First-principles data

HSE gives interstitial Na near the interface of SiO2 on Si3N4 (4.4 Å into the amorphous Si3N4 from interface 2, bonded to 4 N at charge +1, bonded to 4 N at charge -1) (remark: one site in one model; this method missed its lab check) a Fermi level above the amorphous Si3N4 VBM at which charge states +1 and -1 have equal formation energy of 2.24 eV, an E_CBM(a-Si3N4) − ε(+1/-1) of 2.20 eV, a Fermi level above the amorphous SiO2 VBM at which charge states +1 and -1 have equal formation energy of 4.58 eV and an E_CBM(a-SiO2) − ε(+1/-1) of 2.89 eV.